First-principles data

With DFT (PBE), we obtain for Nb4FeSi (P4/mcc) a mean density of states in a window of roughly ±0.4 eV centred on E_F of 1.047 states/eV per atom.

With AM05, we obtain for β-quartz GeO2 (P6222) (remark: doubtful) a harmonic mean of the directional hole effective masses of 3.528 m0.

With DFT (PBEsol), we obtain for zinc-blende BiGa (F-43m) a mean density of states in a window of roughly ±0.2 eV centred on E_F of 0.106 states/eV per atom.

Calculations on Tl3NbSe4 (I-43m) (+1% biaxial strain in the (110) plane) with SevenNet-0 (machine-learned potential) yield a V/N of 32.5 Å3/atom.

With HSE06+D4, we obtain for cubic diamond (C) a computed E_g (direct) of 6.960 eV. As measured, C (Fd-3m) has a smallest direct gap of 7.3 eV (diamond, Γ25'v to Γ15c).

Calculations on Sr2Mn2O5 (P4/mmm) (started as Cmmm) with DFT-LDA (remark: not the ground state; doubtful: it includes the strain energy of another functional's geometry) yield a formation energy from the elements of -2.72 eV per atom.

Calculations on Cd6S2Se3Te (P3m1) with PBE0+D3(BJ) yield a computed band-gap energy of 1.48 eV.

With DFT (PBE), we obtain for HfSrO3 (Pm-3m) (in the SrMoO3 lattice) (remark: doubtful) an elastic stiffness constant C11 of 560.4 GPa, a Poisson's ratio (Hill) of 0.292 and a polycrystalline longitudinal elastic wave velocity v_l of 7.300 km/s. In experiments on unstrained HfSrO3 (orthorhombic perovskite, Pnma), the longitudinal speed of sound is 6118 m/s, or 6.118 km/s (ceramic, 298 K, 91% dense, ultrasonic pulse-echo).

Calculations on WMoS4 (P-6m2) (-3% biaxial strain in the (0001) plane) with PBE+D3(BJ) yield a harmonic mean of the directional hole effective masses of 0.838 m0, a strain energy per atom of 31.02 meV atom⁻¹ and a mean in-plane stress σ_∥ (positive = tensile) of -9.864 GPa.

Calculations on Zr2PbO3 (P-6m2) with DFT (PBEsol) yield a mean density of states in a window of roughly ±0.2 eV centred on E_F of 0.549 states/eV per atom.

Calculations on cubic spinel Ge2SiN4 with r2SCAN meta-GGA yield a unit-cell edge length a of 8.061 Å, a crystallographic density D_x of 5.816 g/cm3 and an average nearest-neighbor distance ⟨d_NN⟩ of 1.850 Å.

Calculations on Pb2HfZrO6 (P4mm) (+1.6% biaxial strain in the (110) plane) with SevenNet-l3i5+D3(BJ) (machine-learned potential) yield a V/N of 14.9 Å3/atom.